Simulation summary

In2SeS (P3m1), Bi substitutional on Se (site 1 of 4), 25% Bi-doped / PBE+D3(BJ) / cell parameter a 3.934 Å / cell length c 33.81 Å / mean distance between the dopant and its 3 nearest neighbours 2.997 Å / change in cell volume per atom 1.503 %
HfSeTe, sheet / PBE / cell parameter a 3.857 Å / mean distance to the closest neighbouring atom 2.754 Å / vertical height h between the lowest and highest atoms 3.356 Å / mean Se–neighbor distance (3 nearest neighbors) 2.678 Å
aluminium nitride / PBE / cell parameter a 3.130 Å / cell length c 5.018 Å / mass per unit volume 3.197 g cm⁻³ / mean distance to the closest neighbouring atom 1.903 Å / minimum distance between any two atoms 1.903 Å; vs experimental value: a = 3.111, c = 4.974 Å (hexagonal, ceramic, after sintering at 4.95 GPa and 1700 C, X-ray diffraction), density = 3.3 g/cm³ (ceramic, 99% purity)
GaSbP6 (R3m), Pb substitutional on Ga, ε_biaxial = +2%, strain plane (0001) in the ordered-cell basis, doping level 1/4 / PBEsol / cell parameter a 7.413 Å / cell length c 9.904 Å / mean distance between the dopant and its 6 nearest neighbours 2.930 Å / change in cell volume per atom 3.167 %
ThCr2Si2-type YIr2Si2, Sn substitutional on Si, 1 in every 10 substituted / r2SCAN / cell parameter a 4.089 Å / cell length c 10.07 Å / mean distance between the dopant and its 5 nearest neighbours 2.593 Å / change in cell volume per atom 2.735 %
VTaC2 (P4/mmm), W substitutional on Ta, 1 in every 8 substituted / r2SCAN / cell parameter a 3.062 Å / cell length c 4.316 Å / mean distance between the dopant and its 6 nearest neighbours 2.151 Å / change in cell volume per atom -0.578 %
SnSi5C6 (P3m1), N substitutional on C (site 1 of 6), 4.17% N-doped / r2SCAN / cell parameter a 3.154 Å / cell length c 15.58 Å / mean distance between the dopant and its 4 nearest neighbours 1.947 Å / change in cell volume per atom -0.436 %
LuNiZnIn (F-43m) / PBEsol / cell parameter a 6.462 Å
Fe2AsI (P4mm) / rev-vdW-DF2 / cell parameter a 3.589 Å / cell length c 6.132 Å
Ti4CN3 (R-3m) / PBE / cell parameter a 3.017 Å / cell length c 29.60 Å
In2AlGaSSe3 (P3m1) / PBE+D3(BJ) / cell parameter a 3.832 Å / cell length c 16.30 Å / mass per unit volume 4.769 g cm⁻³ / mean distance to the closest neighbouring atom 2.531 Å / mean Ga–neighbor distance (4 nearest neighbors) 2.525 Å / mean Al–neighbor distance (4 nearest neighbors) 2.458 Å
CaCdGeP2 (P63mc), Au substituting for Cd, 1 in 6 / PBEsol / cell parameter a 3.952 Å / cell length c 16.59 Å / mean distance between the dopant and its 4 nearest neighbours 2.437 Å / change in cell volume per atom -1.052 %
Ge5SiN8 (Pm), Bi substitutional on Ge (site 1 of 5), 1 in every 10 substituted / r2SCAN / cell parameter a 7.960 Å / cell length b 3.102 Å / cell length c 8.019 Å / mean distance between the dopant and its 4 nearest neighbours 2.127 Å / change in cell volume per atom 4.012 %
Sn3SSe5, two-dimensional (2D) nanosheet / r2SCAN / cell parameter a 3.810 Å / cell length b 19.78 Å / vertical height h between the lowest and highest atoms 3.192 Å
2H-tungsten disulphide, N substitutional on S, 6.25% N doping, +3% biaxial strain in the (0001) plane / PBE+D3(BJ) / cell parameter a 3.248 Å / cell length c 11.95 Å / mean distance between the dopant and its 3 nearest neighbours 2.033 Å / change in cell volume per atom -0.573 %
spinel cobalt(II,III) sulfide, Te substitutional on S, 12.5% Te-doped / PBE / cell parameter a 9.428 Å / mean distance between the dopant and its 4 nearest neighbours 2.497 Å / change in cell volume per atom 4.589 %